Calculated properties

When the initial uptake of bis(cyclopentadienyl)ruthenium after the inhibitor butanal (100 Pa; a full layer wherever it stays) on TiN(100) (bare) vs. a-Si3N4 (NH2: 4.3 nm⁻², NH: 4.3 nm⁻²) (precursor at 10 Pa) is calculated with transition-state theory on optB88-vdW//r²SCAN+rVV10 (no better than guessing on published processes) (remark: r2SCAN+rVV10 missed its lab check on sticking probabilities; first steps on ideal surfaces, not a film's selectivity; one patch of a glass that a learned potential made; the limits are for a further step that takes 1 s or no time; the slab has a lower form; this approach missed its lab check on selectivity; uptake on TiN(100) is rough), the lower limit of log10(uptake rate on TiN(100) / uptake rate on Si3N4) at 150 °C is -26.4, the lower limit of log10(uptake rate on TiN(100) / uptake rate on Si3N4) at 250 °C is -23.6, the lower limit of log10(uptake rate on TiN(100) / uptake rate on Si3N4) at 350 °C is -21.6, the log10 of the TiN(100)/Si3N4 uptake rate ratio, upper limit, at 150 °C is -14.6, the log10 of the TiN(100)/Si3N4 uptake rate ratio, upper limit, at 250 °C is -11.6 and the log10 of the TiN(100)/Si3N4 uptake rate ratio, upper limit, at 350 °C is -9.6.